Computed values

r2SCAN meta-GGA gives Ir substituting for Fe in L10 NiFe [P4/mmm] (1 in 16) an energy of substitution of -0.11 eV.
HISS gives a neutral H vacancy (V_H) (site 4 of 4) in a sheet of CuC3NH4I (40-atom cell) an ionization potential of 5.50 eV.
r²SCAN+D3(BJ) gives a neutral Sn vacancy (V_Sn) (site 3 of 5) in Cd1 O8 Sn7 [Amm2, #38] (32-atom cell) a mean radial displacement of the defect's first coordination shell (positive outward) of 0.197 Å and a largest displacement magnitude among host-lattice atoms of 0.211 Å.
DFT (PBEsol) gives a Ti atom occupying a Sr lattice site (Ti_Sr) in orthorhombic perovskite SrHfO3 [Pnma, #62] (1 in 8) a cell spin magnetic moment of 2 μB and a maximum local spin moment of 1.367 μB.
HISS predicts that a (1 1 0)-oriented surface of H6 Rb3 Rh1 [Fm-3m, #225] (12.2 Å film) has a computed direct band gap of 3.811 eV.
SCAN+rVV10 gives a (100) slab of Al1 Ge1 Sc1 (about 8 Å thick (on the ordered crystal's own axes), with In for the outermost Al) a work function φ of 3.33 eV.
DFT (PBEsol) gives the (100) surface of BaZnBiSb [I4/mmm] (6.8 Å film) a work function φ of 3.77 eV.
WC gives the (100) surface of orthorhombic BeSiN2 [Pna21] (7.5 Å film) an electron affinity (EA) of 3.05 eV.
r2SCAN meta-GGA gives the (100) surface of Fe3Co [P4/nmm] (8.4 Å film) a magnetization M of 2.64 Bohr magnetons per atom.
DFT (PBEsol) gives InSnI3 [R-3] a computed direct band gap of 1.294 eV.
DFT-LDA predicts that Pt1 S7 Se1 Sn3 [Cm, #8] has a computed max. energy gap near E_F of 0.728 eV and a computed energy of the lowest unoccupied state relative to the highest occupied state of 0.728 eV.
r²SCAN+D3(BJ) predicts that ordered SiTe0.25S1.75 [P1, #1] has a mean separation ⟨d⟩ between tellurium and its 2 closest neighbors of 2.486 Å.
mBEEF predicts that a Pd atom occupying a Ni lattice site (Pd_Ni) in Cd1 Er1 Ni4 [F-43m, #216] (1 in 16) has an electronic density of states near the Fermi level (within about 0.4 eV) of 0.979 states/eV per atom, a spin polarization near E_F of -51.33 %, a cell spin magnetic moment of 14.8 μB and a maximum local spin moment of 2.600 μB.
DFT-LDA predicts that As substituting for S in MgAg2TiS4 [I-4] (1 in 16) has a cell spin magnetic moment of 0.931 μB and a maximum local spin moment of 0.189 μB.
DFT-LDA gives Bi1 Cu1 Zn1 [Cmcm, #63] an electronic density of states near the Fermi level (within about 0.2 eV) of 0.284 states/eV per atom.
r2SCAN meta-GGA gives a neutral Si vacancy (V_Si) in C2 Si1 Zr3 [P63/mmc, #194] (36-atom cell, from the pure elements) a ΔE_f of 1.87 eV.
HSE06 hybrid DFT gives cubic KTaO3 an a of 3.986 Å. When it is measured, a = 3.989 Å (single crystal).
HSE12 gives a (0 1 0)-oriented surface of Ir3 La1 Mg3 Y2 [Amm2, #38] (12.5 Å film) an electronic density of states near the Fermi level (within about 0.2 eV) of 0.326 states/eV per atom.
HSE06 hybrid DFT predicts that a (1 1 0)-oriented surface of Al1 Mg1 Rh2 [P4/mmm, #123] (4.2 Å film) has a work function φ of 4.25 eV.
DFT (PBEsol) predicts that ordered InTe0.5Se0.5 [R-3m, #166] has a lowest q = 0 optical phonon frequency ν_opt (minus sign if imaginary) of 80.59 1/cm.
DFT (PBEsol) predicts that a Mn atom occupying a Ti lattice site (Mn_Ti) in Cu3Au-type TiIr3 (1 in 8) has an electronic density of states near the Fermi level (within about 0.4 eV) of 0.722 states/eV per atom, a spin polarization near E_F of 9.16 %, a cell spin magnetic moment of 0.874 μB and a maximum local spin moment of 1.859 μB.
r²SCAN+SOC predicts that a neutral Ta-on-Nb antisite (site 4 of 5) in TaNb14Rh [P4/mmm] (32-atom cell, from the pure elements) (remark: doubtful: it includes the strain energy of another functional's geometry) has a ΔE_f of 0.09 eV.
r²SCAN+D3(BJ)-ATM predicts that a Ta atom occupying an Y lattice site (Ta_Y) (next to 12 Si) in Rh1 Si3 Y2 [P63/mmc, #194] (1 in 8) has an energy of substitution of 2.83 eV.
r2SCAN meta-GGA predicts that the (010) surface of ScGaN2 [Cm] (8.4 Å film) has a γ_surf of 1.49 J/m2.